DFT results

Task: estimate the LAK on r2SCAN geometries result for a Ga atom (bonded to 4 O; 3.67 Å from the defect) at interstitial H (charge +1; as a hydroxyl; nearest metals Ga at 2.6 Å, In at 2.6 Å, Zn at 2.6 Å, Zn at 2.9 Å and Ga at 3.2 Å) in amorphous InGaZnO4 (remark: such values missed their lab check; a learned potential made the glass; includes a lasting rearrangement of the glass; the sign means little, as η is near 1).
Answer: ⁷¹Ga QCC (C_Q) 15.7 MHz